Computed values

When tungsten-site titanium (Ti_W) in 2H-tungsten(IV) selenide (2H polytype, at the measured lattice, charge -2, atom: W with 6 Se at 2.52 to 2.53 Å, 3.3 Å from the defect) is calculated with r²SCAN ΔSCF (remark: such values missed their lab check, which had only other elements), the W 4f core-level shift relative to the perfect crystal is -0.89 eV, the initial-state W 4f binding-energy shift with respect to the pristine crystal is -0.88 eV and the screening contribution to the W 4f binding-energy shift with respect to the pristine crystal is -0.01 eV.